Computed values

[r2SCAN meta-GGA] TaFe4Ir (F-43m): PDOS(EF) of tantalum 5d orbitals per eV per atom of Ta = 1.14, PDOS(EF) of iron 3d orbitals per eV per atom of Fe = 0.91, PDOS(EF) of iridium 5d orbitals per eV per atom of Ir = 1.04